Relaxed structures from a DFT study of these cases:
- a Si vacancy with added H near the interface of HfO2 on Si(001)
- a Si vacancy near the interface of HfO2 on Si(001)

They can include metastable forms and reference structures, such as a clean host or a free molecule. Learned potentials proposed many of the starting structures, and made any amorphous part.

A periodic cell (H5Hf39O90Si103, net moment 1 μB), relaxed in r2SCAN:
237
Lattice="10.8885 0 0 0 10.8885 0 -0.3885 -0.5417 31.6355" pbc="T T T"
O 1.384 9.369 0.161
O 1.239 4.164 0.281
Si 7.676 8.391 0.387
Si 0.196 10.48 0.405
Si 5.408 10.727 0.447
Si 2.442 3.076 0.553
Si 7.495 3.184 0.739
Si 5.871 4.974 0.725
Si 0.015 5.194 0.655
Si 2.438 8.231 0.69
Si 1.27 1.318 1.686
Si 9.369 9.478 1.706
Si 6.59 1.347 1.859
Si 9.347 4.03 1.937
Si 4.023 4.106 1.937
Si 6.737 6.799 1.898
Si 3.974 9.509 1.888
Si 1.181 6.757 1.968
Si 8.065 -0.01 3.124
Si 2.595 0.023 3.183
Si 10.771 2.611 3.159
Si 5.328 8.132 3.236
Si 10.677 8.158 3.214
Si 5.275 2.666 3.3
Si 2.632 5.454 3.274
Si 8.097 5.481 3.302
Si 1.242 4.026 4.539
Si 1.206 9.53 4.537
Si 6.712 9.525 4.536
Si 3.923 1.321 4.635
Si 9.406 1.312 4.559
Si 6.689 4.073 4.594
Si 3.959 6.815 4.634
Si 9.431 6.809 4.666
Si 5.339 -0.033 5.934
Si 10.751 -0.025 5.941
Si 8.075 2.705 5.938
Si 10.813 5.408 5.943
Si 2.571 8.18 5.943
Si 8.034 8.178 5.95
Si 2.579 2.705 5.96
Si 5.317 5.422 5.961
Si 1.224 1.341 7.303
Si 6.686 1.351 7.297
Si 3.95 4.063 7.327
Si 9.459 4.059 7.314
Si 1.255 6.779 7.328
Si 6.684 6.801 7.291
Si 3.96 9.515 7.304
Si 9.395 9.514 7.321
Si 8.071 5.445 8.617
Si 2.599 0.003 8.653
Si 8.035 -0.005 8.673
Si -0.055 2.717 8.709
Si 5.322 2.702 8.678
Si 2.611 5.42 8.715
Si 5.302 8.127 8.657
Si 10.757 8.145 8.669
Si 9.426 1.36 10.004
Si 6.707 4.112 9.976
Si 9.41 6.767 10.029
Si 1.249 9.517 10.003
Si 6.644 9.505 10.004
Si 3.932 1.355 10.053
Si 3.976 6.774 10.067
Si 1.33 4.041 10.152
Si 8.07 2.766 11.313
Si 8.004 8.141 11.341
Si 5.247 -0.05 11.374
Si -0.082 0.024 11.356
Si -0.119 5.408 11.414
Si 5.383 5.424 11.415
Si 2.586 8.15 11.375
Si 2.773 2.723 11.609
Si 6.623 1.43 12.525
Si 9.392 9.52 12.597
Si 1.284 6.751 12.738
Si 1.233 1.364 12.819
Si 9.372 4.084 12.782
Si 6.671 6.816 12.775
Si 3.879 9.495 12.799
Si 4.332 4.082 13.048
Si 7.972 0.08 13.799
Si 10.657 8.09 13.962
Si 2.716 5.423 14.145
Si 5.208 8.096 14.142
Si 2.453 -0.096 14.199
Si -0.137 2.753 14.171
Si 7.929 5.367 14.153
H 4.722 1.78 14.667
Si 6.167 4.057 15.134
Si 6.655 9.621 15.13
Si 9.157 1.407 15.297
Si 9.403 6.731 15.417
Si 0.996 9.425 15.426
Si 1.306 4.116 15.514
Si 3.794 1.151 15.661
Si 3.856 6.819 15.69
Si 8.072 8.354 16.407
Si 7.334 2.393 16.457
Si 10.224 -0.23 16.552
Si 0.301 5.873 16.723
Si 1.893 7.679 16.695
Si 5.472 -0.067 16.753
Si 2.864 2.957 16.898
Si 5.075 5.217 17.029
O 6.479 1.18 17.212
O 9.11 9.511 17.189
O 6.94 7.651 17.294
O 4.003 4.008 17.533
H 7.82 3.288 17.553
O 10.545 0.424 18.027
O 5.021 9.84 18.001
H 2.062 8.105 18.102
O -0.034 5.395 18.229
O 2.322 2.34 18.316
O 5.745 5.699 18.453
Hf 5.943 7.97 19
Hf 9.184 10.214 19.309
O 7.677 8.956 19.397
Hf 0.961 1.378 19.463
O 1.64 10.28 19.548
O 3.879 7.855 19.563
Hf 3.645 9.966 19.722
O 10.539 2.82 19.78
O 8.552 6.131 19.835
O 8.037 0.886 19.855
O 4.287 1.032 19.92
O 5.928 2.979 20.036
Hf 10.086 4.841 19.966
Hf 3.893 3.145 20.193
O 10.073 8.727 20.309
Hf 6.792 4.929 20.406
O 2.439 4.54 20.483
O 8.466 3.755 20.632
O 5.452 9.706 20.64
O 6.479 7.089 20.71
O 10.444 0.361 20.782
Hf 6.208 0.885 20.767
O 4.779 5.04 21.018
O 2.047 1.947 21.073
Hf 3.308 6.597 21.129
Hf 8.336 7.822 21.156
Hf 9.176 1.996 21.369
O 0.313 5.262 21.546
Hf 0.821 9.564 21.48
O 1.491 7.632 21.572
O 2.92 10.048 21.644
O 7.601 9.886 21.876
O 7.283 1.926 22.172
O 4.005 2.871 22.232
Hf 1.632 3.796 22.286
O 4.397 7.648 22.32
O 9.112 6.343 22.413
O 6.869 4.941 22.467
O 5.213 0.467 22.644
O -0.261 2.81 22.556
Hf 3.166 0.858 22.746
Hf 5.665 9.105 22.75
O 3.014 5.42 22.927
O 10.17 8.73 22.863
Hf 0.135 6.755 22.998
Hf 4.996 4.516 23.205
O 7.379 7.949 23.228
O 1.049 -0.253 23.263
O 9.187 0.757 23.401
O 2.006 2.248 23.684
Hf 8.594 9.74 23.708
Hf 7.807 5.995 24.006
Hf 0.175 1.468 24.091
Hf 6.771 1.479 24.087
O 0.844 5.031 24.057
O 1.623 7.72 24.343
O 5.974 3.24 24.378
O 6.647 10.345 24.428
O 3.282 -0.255 24.498
O 5.702 5.981 24.507
O 9.916 6.647 24.837
O 4.94 8.579 24.754
Hf 2.603 5.98 24.943
O 3.646 4.224 25.088
O 8.526 4.411 25.205
Hf 1.641 9.569 25.263
O 0.228 2.851 25.542
O 5.119 1.335 25.594
O 8.846 9.609 25.7
O 0.708 0.391 25.797
O 7.981 1.509 25.762
Hf 10.495 4.796 25.765
O 7.631 7.036 25.831
Hf 4.777 10.27 25.891
Hf 5.656 7.247 26.095
Hf 4.363 2.987 26.413
O 1.392 5.645 26.54
O 3.644 6.814 26.491
Hf 9.391 7.765 26.566
O 0.334 8.697 26.731
Hf 7.782 3.285 26.847
O 3.046 9.473 26.785
O 5.923 4.185 26.888
O 6.219 9.195 27.044
Hf 7.999 -0.133 27.304
O 2.491 2.689 27.35
Hf 0.467 1.82 27.364
O 9.759 3.375 27.359
O 9.876 5.986 27.509
O 4.481 0.323 27.94
O 9.81 0.486 27.869
O 7.09 1.703 28.017
Hf 2.305 6.65 28.11
O 6.102 6.733 28.116
O 8.881 8.889 28.215
O 1.425 0.209 28.551
O 7.812 4.327 28.741
O 3.656 5.286 28.695
Hf -0.08 9.712 28.69
O 4.721 2.951 28.762
Hf 3.116 9.915 28.793
Hf 5.839 4.887 28.878
Hf 10.068 4.618 29.023
O 1.639 8.446 28.992
O 0.513 2.964 29.101
O 6.936 -0.439 29.18
Hf 2.488 3.613 29.166
O 1.178 5.357 29.179
Hf 6.385 8.48 29.18
Hf 5.624 1.164 29.277
O 4.406 8.479 29.281
O 7.516 7.366 30.494
O 10.224 10.223 30.526
O 4.474 0.003 30.683
O 2.794 2.424 30.745
O 5.384 4.862 30.803
H 7.317 2.299 30.898
O 9.786 5.107 30.926
H 2.699 7.008 31.17
O 6.133 9.035 31.597

A periodic cell (H5Hf39O90Si103, charge +1), relaxed in r2SCAN:
237
Lattice="10.8885 0 0 0 10.8885 0 -0.3885 -0.5417 31.6355" pbc="T T T"
O 1.327 9.356 0.159
O 1.18 4.149 0.278
Si 7.636 8.389 0.38
Si 0.156 10.485 0.393
Si 5.36 10.721 0.422
Si 2.399 3.079 0.532
Si 10.861 5.196 0.644
Si 7.442 3.187 0.727
Si 5.824 4.98 0.715
Si 2.391 8.225 0.677
Si 1.23 1.32 1.668
Si 9.323 9.485 1.686
Si 6.53 1.348 1.836
Si 9.295 4.033 1.918
Si 3.968 4.114 1.915
Si 6.689 6.801 1.889
Si 3.925 9.509 1.869
Si 1.135 6.754 1.957
Si 8.008 -0.011 3.096
Si 10.72 2.609 3.132
Si 2.546 0.024 3.163
Si 5.275 8.131 3.217
Si 10.622 8.159 3.189
Si 5.208 2.669 3.27
Si 2.58 5.449 3.258
Si 8.041 5.476 3.287
Si 9.347 1.309 4.526
Si 1.184 4.024 4.514
Si 1.151 9.53 4.504
Si 6.66 9.525 4.51
Si 3.866 1.329 4.615
Si 6.615 4.07 4.564
Si 3.903 6.812 4.609
Si 9.376 6.811 4.639
Si 5.286 -0.03 5.898
Si 10.69 -0.031 5.908
Si 2.513 2.707 5.941
Si 7.994 2.692 5.888
Si 5.255 5.424 5.942
Si 10.751 5.408 5.911
Si 2.507 8.175 5.904
Si 7.98 8.178 5.927
Si 9.354 4.06 7.239
Si 3.899 9.518 7.243
Si 1.148 1.336 7.272
Si 6.639 1.33 7.275
Si 3.884 4.068 7.304
Si 1.189 6.785 7.29
Si 6.628 6.807 7.27
Si 9.351 9.503 7.3
Si 2.529 -0.026 8.597
Si 5.268 2.688 8.63
Si 10.688 2.714 8.624
Si 8.015 5.445 8.589
Si 5.24 8.159 8.611
Si 7.991 -0.031 8.669
Si 2.534 5.438 8.677
Si 10.701 8.134 8.663
Si 6.644 4.102 9.925
Si 3.865 1.329 9.962
Si 9.38 1.325 10.008
Si 1.131 4.064 10.009
Si 3.911 6.828 10
Si 9.345 6.759 10.025
Si 1.202 9.507 9.99
Si 6.625 9.465 10.008
Si 5.171 -0.066 11.338
Si 2.495 2.679 11.323
Si 8.029 2.803 11.304
Si 5.299 5.456 11.292
Si -0.115 -0.008 11.38
Si 10.693 5.413 11.428
Si 7.941 8.068 11.401
Si 2.551 8.172 11.384
Si 6.755 1.235 12.389
Si 3.92 4.064 12.543
Si 9.386 9.456 12.611
Si 1.258 6.75 12.733
Si 1.248 1.334 12.812
Si 9.339 4.045 12.829
Si 6.601 6.675 12.823
Si 3.891 9.49 12.823
H 4.865 3.119 13.219
Si 7.993 0.025 13.869
Si -0.165 8.12 14.023
Si 2.695 5.358 14.091
Si 2.731 0.126 14.239
Si -0.114 2.712 14.166
Si 5.218 8.052 14.151
Si 7.825 5.192 14.256
Si 6.672 9.556 15.171
Si 9.273 1.31 15.322
Si 9.398 6.667 15.415
Si 1.222 9.479 15.449
Si 1.324 4.074 15.499
Si 4.329 1.599 15.637
Si 3.933 6.681 15.649
Si 6.287 3.661 15.697
Si 8.12 8.306 16.449
Si 1.987 7.605 16.649
Si 10.357 10.571 16.573
Si 0.321 5.845 16.704
Si 5.634 -0.024 16.813
Si 7.712 2.202 16.859
Si 2.911 2.984 16.92
Si 5.074 5.14 17.187
O 9.228 9.423 17.178
O 6.96 7.651 17.336
O 6.857 0.9 17.46
O 3.877 4.088 17.749
O 10.564 0.413 18.029
H 8.423 2.873 17.975
O 4.974 9.88 17.951
H 2.184 7.967 18.07
O 2.276 2.182 18.171
O 0.008 5.391 18.217
O 5.755 5.732 18.543
Hf 5.97 7.995 19.062
Hf 9.221 10.23 19.317
O 7.714 8.983 19.4
Hf 0.989 1.381 19.48
O 1.663 10.271 19.542
O 3.906 7.882 19.577
Hf 3.67 10.004 19.71
O 10.579 2.834 19.787
O 8.589 6.146 19.843
O 8.104 0.905 19.916
O 4.348 1.062 19.919
O 5.995 3.015 20.023
Hf 10.123 4.852 19.974
Hf 3.969 3.176 20.254
O 10.112 8.742 20.302
O 2.488 4.55 20.501
Hf 6.847 4.947 20.466
O 5.49 9.712 20.611
O 8.521 3.778 20.681
O 10.489 0.369 20.795
Hf 6.257 0.875 20.786
O 6.527 7.118 20.755
O 2.111 1.975 21.059
O 4.825 5.053 21.068
Hf 3.335 6.612 21.148
Hf 8.394 7.849 21.179
Hf 9.21 2.005 21.406
O 0.35 5.28 21.546
Hf 0.858 9.574 21.484
O 1.524 7.642 21.583
O 2.952 10.072 21.635
O 7.62 9.904 21.883
O 7.301 1.943 22.196
O 4.081 2.865 22.269
Hf 1.661 3.814 22.297
O 4.423 7.668 22.33
O 9.14 6.35 22.417
O 6.909 4.937 22.511
O 5.245 0.449 22.645
O -0.213 2.828 22.566
Hf 3.203 0.859 22.759
O 10.181 8.738 22.845
Hf 5.702 9.109 22.764
O 3.043 5.434 22.941
Hf 0.163 6.768 23.007
Hf 5.027 4.531 23.246
O 7.425 7.971 23.248
O 1.079 -0.246 23.267
O 9.232 0.777 23.394
O 2.046 2.26 23.683
Hf 8.624 9.765 23.721
Hf 7.845 6.017 24.026
Hf 0.216 1.481 24.099
Hf 6.783 1.496 24.108
O 0.868 5.045 24.063
O 1.639 7.734 24.348
O 6.007 3.263 24.438
O 6.686 10.361 24.44
O 3.306 -0.257 24.498
O 5.735 6.005 24.518
O 9.94 6.664 24.841
O 4.976 8.597 24.756
Hf 2.624 6 24.956
O 3.673 4.247 25.098
O 8.556 4.428 25.215
Hf 1.662 9.579 25.276
O 0.261 2.866 25.547
O 5.122 1.34 25.582
O 8.882 9.625 25.706
O 0.735 0.404 25.803
O 8.007 1.522 25.763
Hf 10.523 4.808 25.773
O 7.658 7.054 25.847
Hf 4.79 10.28 25.902
Hf 5.681 7.263 26.105
Hf 4.391 3.001 26.414
O 3.666 6.843 26.493
O 1.417 5.666 26.551
Hf 9.416 7.778 26.577
O 0.361 8.709 26.744
Hf 7.801 3.301 26.844
O 3.062 9.492 26.793
O 5.942 4.204 26.904
O 6.24 9.208 27.052
Hf 8.02 -0.124 27.309
O 2.517 2.704 27.347
Hf 0.488 1.835 27.368
O 9.778 3.388 27.359
O 9.899 5.998 27.513
O 4.501 0.336 27.938
O 9.828 0.504 27.868
O 7.095 1.71 28.007
Hf 2.335 6.679 28.122
O 6.127 6.744 28.116
O 8.902 8.906 28.219
O 1.441 0.23 28.558
O 7.831 4.332 28.745
O 3.68 5.304 28.682
Hf -0.062 9.729 28.693
O 4.74 2.964 28.773
Hf 3.131 9.941 28.812
Hf 5.865 4.902 28.883
Hf 10.092 4.633 29.021
O 1.652 8.474 29.012
O 0.537 2.987 29.096
O 6.947 -0.429 29.193
Hf 2.514 3.635 29.155
O 1.204 5.38 29.188
Hf 6.378 8.493 29.175
Hf 5.643 1.177 29.275
O 4.398 8.463 29.254
O 7.492 7.364 30.494
O 10.204 10.252 30.517
O 4.431 -0.015 30.65
O 2.779 2.44 30.742
O 5.357 4.879 30.8
H 7.271 2.305 30.886
O 9.763 5.129 30.916
H 2.66 7.002 31.163
O 6.093 9.032 31.59

A periodic cell (H5Hf39O90Si103, charge +1), relaxed in r2SCAN:
237
Lattice="10.8885 0 0 0 10.8885 0 -0.3885 -0.5417 31.6355" pbc="T T T"
O 1.371 9.362 0.162
O 1.228 4.159 0.287
Si 7.669 8.389 0.382
Si 0.189 10.478 0.4
Si 5.399 10.724 0.435
Si 2.436 3.076 0.546
Si 0.006 5.192 0.65
Si 7.485 3.18 0.735
Si 5.863 4.971 0.72
Si 2.429 8.225 0.684
Si 1.263 1.316 1.679
Si 9.361 9.476 1.701
Si 6.576 1.342 1.851
Si 9.336 4.027 1.93
Si 4.014 4.104 1.937
Si 6.728 6.797 1.893
Si 3.964 9.506 1.878
Si 1.172 6.753 1.964
Si 8.052 -0.014 3.117
Si 10.761 2.608 3.149
Si 2.586 0.019 3.175
Si 5.316 8.129 3.227
Si 10.665 8.155 3.208
Si 5.263 2.658 3.295
Si 2.619 5.45 3.271
Si 8.086 5.476 3.295
Si 9.394 1.308 4.548
Si 1.226 4.021 4.532
Si 1.197 9.525 4.527
Si 6.7 9.52 4.527
Si 3.909 1.315 4.631
Si 6.679 4.063 4.585
Si 3.948 6.811 4.625
Si 9.42 6.803 4.658
Si 5.329 -0.039 5.926
Si 10.741 -0.028 5.931
Si 8.065 2.698 5.932
Si 5.302 5.409 5.947
Si 10.796 5.403 5.941
Si 2.559 8.177 5.936
Si 8.02 8.171 5.942
Si 2.561 2.701 5.955
Si 1.206 1.338 7.298
Si 6.673 1.346 7.288
Si 9.445 4.048 7.313
Si 3.934 4.057 7.317
Si 1.242 6.774 7.317
Si 6.674 6.777 7.273
Si 3.951 9.508 7.295
Si 9.386 9.508 7.304
Si 2.592 0.004 8.643
Si 8.048 5.428 8.621
Si 5.292 8.099 8.634
Si 8.027 -0.009 8.659
Si -0.072 2.711 8.717
Si 5.305 2.698 8.67
Si 2.594 5.416 8.706
Si 10.743 8.141 8.658
Si 3.924 1.355 10.049
Si 9.4 1.358 10.008
Si 6.676 4.099 9.986
Si 9.4 6.752 10.012
Si 1.239 9.52 9.979
Si 6.648 9.464 9.957
Si 3.964 6.761 10.058
Si 1.323 4.037 10.15
Si 5.243 -0.112 11.306
Si -0.084 0.024 11.337
Si 8.031 2.754 11.329
Si 8.004 8.127 11.331
Si -0.14 5.401 11.411
Si 5.357 5.422 11.434
Si 2.562 8.145 11.353
Si 2.776 2.737 11.618
Si 6.659 1.277 12.496
Si 9.435 9.479 12.572
Si 1.268 6.752 12.72
Si 1.214 1.385 12.795
Si 9.34 4.085 12.779
Si 6.661 6.819 12.771
Si 3.887 9.471 12.756
Si 4.276 4.127 13.106
H 5.793 1.898 13.548
Si 8.049 -0.002 13.789
Si 10.687 8.093 13.958
Si 2.481 -0.052 14.14
Si 5.191 8.106 14.15
Si -0.164 2.763 14.164
Si 7.904 5.376 14.163
Si 2.672 5.473 14.151
Si 6.628 9.649 15.113
Si 6.112 4.1 15.152
Si 9.125 1.421 15.285
Si 9.389 6.762 15.4
Si 1.014 9.469 15.423
Si 1.256 4.155 15.493
Si 3.703 1.116 15.716
Si 3.825 6.857 15.701
Si 7.292 2.417 16.441
Si 8.054 8.386 16.417
Si 10.219 -0.193 16.547
Si 0.275 5.915 16.735
Si 1.872 7.723 16.715
Si 5.456 -0.047 16.758
Si 2.834 3.03 16.872
Si 5.053 5.264 17.033
O 6.445 1.206 17.21
O 9.112 9.532 17.168
O 6.941 7.65 17.289
H 7.805 3.306 17.526
O 3.966 4.06 17.509
O 10.548 0.439 18.021
O 5.03 9.839 17.983
H 2.039 8.145 18.122
O 2.311 2.312 18.237
O -0.034 5.419 18.233
O 5.725 5.728 18.454
Hf 5.95 7.977 19.016
Hf 9.197 10.226 19.311
O 7.695 8.961 19.38
Hf 0.976 1.393 19.463
O 1.648 10.293 19.54
O 3.885 7.867 19.559
Hf 3.652 9.98 19.723
O 8.05 0.897 19.846
O 10.556 2.836 19.771
O 8.555 6.135 19.829
O 4.312 1.042 19.901
O 5.953 2.994 20.03
Hf 10.093 4.851 19.979
Hf 3.928 3.154 20.234
O 10.087 8.736 20.303
Hf 6.81 4.935 20.426
O 2.461 4.543 20.479
O 8.484 3.764 20.649
O 5.469 9.706 20.623
O 6.492 7.1 20.718
O 10.459 0.374 20.772
Hf 6.226 0.878 20.766
O 4.797 5.046 21.033
O 2.075 1.961 21.059
Hf 3.318 6.605 21.133
Hf 8.353 7.835 21.158
Hf 9.188 1.999 21.376
O 0.334 5.277 21.544
Hf 0.833 9.573 21.479
O 1.506 7.643 21.57
O 2.934 10.056 21.636
O 7.619 9.894 21.862
O 7.291 1.925 22.171
O 4.036 2.867 22.248
Hf 1.642 3.808 22.287
O 4.407 7.659 22.318
O 9.128 6.352 22.403
O -0.246 2.82 22.549
O 6.889 4.945 22.476
O 5.222 0.458 22.637
Hf 3.175 0.855 22.758
Hf 5.68 9.109 22.751
O 3.026 5.426 22.927
O 10.184 8.742 22.857
Hf 0.15 6.767 23
Hf 5.013 4.527 23.222
O 7.4 7.961 23.224
O 1.068 -0.236 23.251
O 9.206 0.766 23.389
O 2.018 2.259 23.677
Hf 8.608 9.752 23.708
Hf 7.828 6.007 24.008
Hf 0.189 1.478 24.09
Hf 6.779 1.487 24.09
O 0.854 5.039 24.055
O 1.632 7.728 24.342
O 5.997 3.253 24.39
O 6.665 10.351 24.422
O 3.29 -0.253 24.499
O 5.72 5.994 24.505
O 9.925 6.657 24.832
O 4.955 8.589 24.75
Hf 2.613 5.987 24.946
O 3.663 4.235 25.088
O 8.54 4.421 25.204
Hf 1.65 9.572 25.272
O 0.243 2.859 25.541
O 5.123 1.341 25.582
O 8.864 9.618 25.697
O 0.717 0.397 25.792
O 7.994 1.515 25.756
Hf 10.508 4.802 25.765
O 7.644 7.048 25.829
Hf 4.786 10.276 25.893
Hf 5.668 7.256 26.096
Hf 4.374 2.992 26.414
O 1.404 5.654 26.54
O 3.655 6.825 26.488
Hf 9.402 7.772 26.567
O 0.348 8.702 26.736
Hf 7.791 3.293 26.841
O 3.056 9.48 26.786
O 5.932 4.193 26.89
O 6.23 9.202 27.041
Hf 8.012 -0.127 27.303
O 2.502 2.696 27.347
Hf 0.477 1.826 27.363
O 9.769 3.381 27.356
O 9.886 5.991 27.506
O 4.491 0.33 27.935
O 9.821 0.493 27.868
O 7.095 1.707 28.008
Hf 2.317 6.66 28.112
O 6.116 6.738 28.112
O 8.89 8.896 28.213
O 1.434 0.217 28.55
O 7.821 4.33 28.739
O 3.667 5.294 28.69
Hf -0.069 9.719 28.689
O 4.73 2.957 28.761
Hf 3.127 9.924 28.799
Hf 5.851 4.893 28.877
Hf 10.078 4.624 29.019
O 1.65 8.457 28.999
O 0.524 2.973 29.098
O 6.944 -0.434 29.18
Hf 2.499 3.622 29.161
O 1.189 5.366 29.179
Hf 6.392 8.486 29.173
Hf 5.634 1.169 29.271
O 4.413 8.478 29.271
O 7.515 7.365 30.492
O 10.221 10.229 30.523
O 4.466 -0.001 30.671
O 2.796 2.433 30.745
O 5.379 4.861 30.802
H 7.312 2.294 30.895
O 9.782 5.109 30.922
H 2.691 7.002 31.165
O 6.128 9.035 31.595

A periodic cell (H5Hf39O90Si103, charge +1), relaxed in r2SCAN:
237
Lattice="10.8885 0 0 0 10.8885 0 -0.3885 -0.5417 31.6355" pbc="T T T"
O 1.314 9.316 0.157
O 1.186 4.116 0.277
Si 7.634 8.362 0.37
Si 0.157 10.457 0.394
Si 5.356 10.697 0.417
Si 2.409 3.049 0.521
Si 10.87 5.165 0.648
Si 7.444 3.158 0.719
Si 5.825 4.95 0.715
Si 2.388 8.191 0.669
Si 1.239 1.287 1.663
Si 9.321 9.452 1.681
Si 6.534 1.317 1.828
Si 9.299 3.998 1.912
Si 3.975 4.074 1.914
Si 6.694 6.77 1.884
Si 3.924 9.475 1.859
Si 1.144 6.719 1.959
Si 8.005 -0.045 3.089
Si 10.722 2.57 3.123
Si 2.544 -0.018 3.159
Si 5.274 8.095 3.207
Si 10.621 8.12 3.182
Si 5.214 2.629 3.271
Si 2.586 5.407 3.254
Si 8.045 5.44 3.281
Si 9.347 1.272 4.516
Si 1.188 3.981 4.505
Si 1.149 9.489 4.501
Si 6.658 9.489 4.501
Si 3.869 1.283 4.61
Si 6.622 4.031 4.563
Si 3.908 6.77 4.601
Si 9.377 6.771 4.636
Si 5.28 -0.081 5.896
Si 10.681 -0.075 5.897
Si 2.511 2.658 5.931
Si 8.004 2.653 5.889
Si 5.26 5.387 5.937
Si 10.755 5.361 5.899
Si 2.507 8.124 5.893
Si 7.976 8.139 5.915
Si 9.373 4.019 7.245
Si 3.897 9.453 7.24
Si 1.139 1.291 7.257
Si 6.633 1.29 7.261
Si 3.888 4.018 7.288
Si 1.189 6.734 7.281
Si 6.627 6.774 7.264
Si 9.34 9.463 7.292
Si 2.513 -0.086 8.565
Si 5.273 2.654 8.623
Si 10.7 2.658 8.636
Si 8.028 5.418 8.57
Si 5.24 8.101 8.627
Si 10.691 8.08 8.641
Si 7.969 -0.082 8.652
Si 2.526 5.371 8.664
Si 3.856 1.254 9.912
Si 6.678 4.074 9.903
Si 9.325 1.31 9.983
Si 1.162 4.002 10.035
Si 3.918 6.72 9.999
Si 9.347 6.725 10.029
Si 6.59 9.444 10.018
Si 1.186 9.452 9.966
Si 10.694 -0.081 11.307
Si 5.207 -0.029 11.326
Si 2.586 2.616 11.336
Si 7.975 2.719 11.304
Si 5.309 5.344 11.321
Si 2.517 8.065 11.331
Si 10.687 5.35 11.424
Si 7.919 8.037 11.386
Si 6.317 1.65 12.551
Si 4.194 3.756 12.627
Si 9.251 9.517 12.619
Si 1.156 1.32 12.708
Si 1.278 6.649 12.733
Si 3.92 9.403 12.71
Si 9.305 3.995 12.81
Si 6.586 6.647 12.819
Si 7.781 0.207 13.787
Si 10.604 8.034 13.948
Si 2.264 10.53 13.868
Si 2.829 5.19 14.069
Si -0.12 2.683 14.156
Si 5.214 8.048 14.152
Si 7.825 5.181 14.26
H 4.032 1.485 14.521
Si 6.632 9.629 15.14
Si 9.224 1.309 15.262
Si 9.34 6.652 15.428
Si 1.35 4.029 15.49
Si 1.071 9.323 15.451
Si 3.955 6.641 15.622
Si 4.674 2 15.782
Si 6.411 3.774 15.843
Si 8.072 8.352 16.425
Si 10.295 10.583 16.539
Si 1.981 7.508 16.613
Si 0.294 5.793 16.67
Si 5.699 0.08 16.836
Si 7.84 2.243 16.926
Si 2.977 3.09 16.992
O 9.18 9.451 17.172
Si 5.13 5.232 17.256
O 6.895 7.755 17.325
O 6.999 0.904 17.487
O 3.881 4.242 17.833
O 10.576 0.432 17.981
H 8.624 2.816 18.042
H 2.174 7.936 18.018
O 4.974 10.019 17.959
O 2.374 2.257 18.246
O -0.014 5.347 18.186
O 5.786 5.843 18.615
Hf 5.981 8.043 19.11
Hf 9.228 10.271 19.304
O 7.735 9.013 19.421
Hf 1.004 1.419 19.472
O 1.675 10.314 19.52
O 3.906 7.937 19.575
Hf 3.679 10.055 19.705
O 10.58 2.855 19.787
O 8.113 0.929 19.947
O 8.602 6.186 19.85
O 4.36 1.106 19.973
O 6.002 3.07 20.017
Hf 10.123 4.877 19.975
Hf 3.972 3.217 20.248
O 10.133 8.784 20.278
O 2.49 4.586 20.514
Hf 6.858 4.992 20.495
O 5.499 9.745 20.615
O 8.529 3.81 20.694
O 10.505 0.404 20.781
Hf 6.266 0.904 20.814
O 6.551 7.172 20.807
O 2.099 2.002 21.065
O 4.83 5.096 21.082
Hf 3.332 6.647 21.15
Hf 8.429 7.894 21.198
Hf 9.219 2.033 21.417
O 0.352 5.306 21.547
Hf 0.861 9.605 21.477
O 1.521 7.671 21.58
O 2.945 10.108 21.628
O 7.618 9.933 21.901
O 7.306 1.981 22.215
O 4.072 2.904 22.27
Hf 1.669 3.841 22.305
O 4.415 7.707 22.331
O 9.14 6.365 22.424
O 6.911 4.95 22.533
O -0.204 2.857 22.574
O 5.253 0.475 22.662
Hf 3.211 0.888 22.755
O 10.163 8.752 22.814
Hf 5.718 9.124 22.773
O 3.041 5.476 22.945
Hf 0.164 6.789 23.008
O 1.068 -0.235 23.274
Hf 5.019 4.563 23.253
O 7.444 8.001 23.275
O 9.244 0.802 23.392
O 2.054 2.279 23.689
Hf 8.628 9.795 23.735
Hf 7.851 6.04 24.038
Hf 0.224 1.504 24.102
Hf 6.781 1.522 24.125
O 0.871 5.07 24.067
O 1.632 7.763 24.346
O 3.309 -0.232 24.497
O 5.973 3.279 24.455
O 5.74 6.032 24.524
O 6.696 10.388 24.451
O 9.943 6.686 24.846
O 4.986 8.619 24.759
Hf 2.622 6.035 24.963
O 3.667 4.283 25.097
O 8.559 4.447 25.227
Hf 1.665 9.605 25.276
O 5.132 1.353 25.604
O 0.268 2.889 25.55
O 8.888 9.645 25.716
O 0.738 0.427 25.807
O 8.013 1.546 25.77
Hf 10.53 4.83 25.779
O 7.665 7.068 25.864
Hf 4.788 10.296 25.909
Hf 5.688 7.284 26.113
Hf 4.407 3.032 26.401
O 3.671 6.87 26.497
O 1.421 5.695 26.559
Hf 9.423 7.795 26.587
O 0.363 8.733 26.746
O 3.062 9.515 26.795
Hf 7.815 3.317 26.863
O 5.958 4.224 26.91
O 6.239 9.221 27.06
Hf 8.025 -0.111 27.323
O 2.529 2.722 27.341
Hf 0.498 1.853 27.371
O 9.793 3.408 27.368
O 9.907 6.016 27.522
O 4.508 0.341 27.95
O 9.833 0.525 27.875
O 7.104 1.72 28.021
Hf 2.354 6.699 28.135
O 6.131 6.755 28.12
O 8.908 8.925 28.224
O 1.448 0.247 28.561
O 3.696 5.314 28.679
Hf -0.055 9.746 28.691
O 4.75 2.973 28.768
O 7.841 4.343 28.757
Hf 3.134 9.956 28.821
Hf 5.876 4.914 28.891
Hf 10.115 4.649 29.028
O 1.653 8.491 29.017
O 0.555 3.002 29.099
O 6.947 -0.423 29.203
Hf 2.534 3.643 29.153
O 1.221 5.394 29.196
O 4.383 8.451 29.241
Hf 6.367 8.5 29.182
Hf 5.648 1.187 29.282
O 7.485 7.344 30.481
O 10.212 10.246 30.522
O 4.426 -0.033 30.647
O 2.792 2.427 30.73
O 5.348 4.861 30.804
H 7.272 2.279 30.877
O 9.775 5.119 30.926
H 2.654 6.974 31.151
O 6.087 9.006 31.576
